{"compound": "Sc4YN5", "space_group": "I4/m", "method": "MACE-MPA-0 (machine-learned potential)", "heat of formation [eV per atom]": -1.88}
{"compound": "Hg5SnSe5Te", "space_group": "Pmm2", "method": "PBEsol+D3", "V/N [Å3/atom]": 31.1}
{"compound": "Zr3Fe2Cu", "space_group": "Cmmm", "method": "BEEF-vdW", "electronic DOS in a window of about ±0.2 eV centered on the Fermi energy [states/eV per atom]": 0.693}
{"compound": "Ni5Al6", "space_group": "Immm", "system": "-1% biaxial strain in the (001) plane", "method": "EAM (force field)", "E_strained − E_unstrained [meV atom⁻¹]": 2.234, "average in-plane stress (tensile positive) [GPa]": -2.990}
{"compound": "Ba2NbSnO6", "space_group": "P4/mmm", "method": "SevenNet-l3i5 (machine-learned potential)", "remark": "without LO-TO splitting", "highest phonon wavenumber at q = 0 (without LO–TO splitting) [cm⁻¹]": 541}
{"compound": "Y3NiCd2", "space_group": "P-3m1", "method": "TM", "electronic DOS in a window of about ±0.2 eV centered on the Fermi energy [states/eV per atom]": 0.692}
{"compound": "BP", "space_group": "P63/mmc", "system": "-1.5% biaxial strain in the (0001) plane", "method": "r²SCAN+rVV10", "orientationally averaged effective hole mass (harmonic average) [mₑ]": 0.323, "E_strained − E_unstrained [meV atom⁻¹]": 12.78, "average in-plane stress (tensile positive) [GPa]": -7.966}
{"compound": "AlPTe2Se2", "space_group": "P1", "method": "MACE-MPA-0 (machine-learned potential)", "V/N [Å3/atom]": 31.4}
{"compound": "ZrVNi2Si4", "space_group": "P4mm", "method": "DFT-r2SCAN", "net magnetic moment μ [Bohr magnetons per atom]": 0.17}
{"compound": "In2Al2BP5", "space_group": "Cm", "method": "GW (G0W0@r²SCAN)", "calculated band gap E_g [eV]": 1.50}
{"compound": "TaTiSi", "space_group": "P4/nmm", "method": "mBEEF", "V/N [Å3/atom]": 16.2}
{"compound": "Bi2TeO6", "space_group": "Cmce", "system": "at 6 GPa", "method": "DFT-r2SCAN", "conduction-band effective mass [mₑ]": 0.50}
{"compound": "Pb2HgSSe2", "space_group": "Cmc2_1", "method": "DFT-r2SCAN", "heat of formation [eV per atom]": -0.47}
{"compound": "RbTlZn2Sb2", "space_group": "P-3m1", "method": "PET-OMat-S (machine-learned potential)", "V/N [Å3/atom]": 32.8}
{"compound": "Mn6NO", "space_group": "R-3", "method": "DFT-PBEsol", "remark": "not the ground state; doubtful", "bulk modulus K [GPa]": 297}
{"compound": "K2PdSe2", "space_group": "Cmc2_1", "method": "OFR2", "remark": "doubtful", "orientationally averaged effective hole mass (harmonic average) [mₑ]": 1.568}
{"compound": "InGa6P7", "space_group": "I-4m2", "system": "+2% biaxial strain in the (110) plane, other dimensions held", "method": "DFT-HSE06", "calculated band gap E_g [eV]": 2.06}
{"compound": "GdScSn", "space_group": "I4/mmm", "method": "DFT-PBEsol", "heat of formation [eV per atom]": -0.70}
{"compound": "Ni2AgSn", "space_group": "Amm2", "method": "DFT-HSE06", "remark": "doubtful: it includes the strain energy of another functional's geometry", "heat of formation [eV per atom]": 0.01}
{"compound": "Ca2Li2STeF2", "space_group": "P4mm", "method": "rev-vdW-DF2", "heat of formation [eV per atom]": -2.49}
{"compound": "LaAlTa2O8", "space_group": "P2", "method": "MACE-MPA-0 (machine-learned potential)", "V/N [Å3/atom]": 12.4}
{"compound": "Sr2TaNO3", "space_group": "Immm", "system": "at 8 GPa", "method": "DFT-HSE06", "V/N [Å3/atom]": 14.0}
{"compound": "Na2TlInCl4", "space_group": "Imma", "method": "DFT-PBEsol", "calculated E_g (direct) [eV]": 2.875}
{"compound": "CrTiNbN3", "space_group": "P3m1", "system": "+1.5% biaxial strain in the (10-10) plane", "method": "DFT-PBEsol", "net magnetic moment μ [Bohr magnetons per atom]": 0.39}